First-principles data

In-Ga-Zn oxide (amorphous, 2:2:1 metal atomic ratio), O atom (bonded to 2 In and 1 Ga at 1.83 to 2.12 Å), pristine structure from quench run 4 | HSE06 on r2SCAN geometries (remark: such values missed their lab check; a learned potential made the glass) | ¹⁷O quadrupolar coupling constant C_Q 6.29 MHz
a-InGaZnO4 model prepared by cooling at 270 K/ps, O atom (bonded to 1 In, 1 Ga and 1 Zn; 2.85 Å from the defect) at an O vacancy holding one H (charge +1; as H on metal; the missing O was bonded to 2 In and 2 Zn; nearest metals Zn at 1.7 Å, Zn at 2.0 Å, In at 2.1 Å, In at 3.0 Å and In at 3.5 Å) | LAK on r2SCAN geometries (remark: such values missed their lab check; a learned potential made the glass) | ¹⁷O quadrupolar coupling constant C_Q 4.59 MHz